Computed values

IrRhPt6 (space group P-6m2), (0001)-plane biaxial strain: -1.2% | DFT (r2SCAN) | near-Fermi-level density of states (DOS, window half-width ≈ 0.2 eV) 1.600 states/eV per atom | strain energy per atom 6.360 meV/atom | mean biaxial stress (tension positive) -6.319 GPa